{"formula": "rutile titania", "sg": "P42/mnm", "case": "Tc_Ti center, in the q = +3 charge state", "xc": "r²SCAN", "mean Bader charge on 5 O atoms at 1.8 Å from the defect centre [e]": -0.99, "QTAIM charge of a single O atom 2.1 Å away from the defect centre [e]": -1.13, "mean Bader charge on 2 Ti atoms at 3.1 Å from the defect centre [e]": 2.32, "mean Bader charge on 3 O atoms at 3.4 Å from the defect centre [e]": -1.16, "mean Bader charge on 3 O atoms at 3.5 Å from the defect centre [e]": -1.15, "QTAIM charge of a single O atom 3.6 Å away from the defect centre [e]": -1.16}